Simulation summary

Within r²SCAN+rVV10, B3AsSe2 (space group P-3m1, no. 164) is found to have a density of 4.75 g/cm³, an energy above competing phases of 60 meV/atom and a cohesive energy of 4.70 eV/atom.
Cd2SbAs (space group P21/c, no. 14) (temperature: 300) was studied in derived from AMSET without the carriers' screening of phonons (r²SCAN's bands fitted to HSE06's, with spin-orbit coupling), and from the phonons' Boltzmann equation (r²SCAN+rVV10), where its peak figure of merit with holes at 600 K for the lattice scaled from 300 K equals 1.43.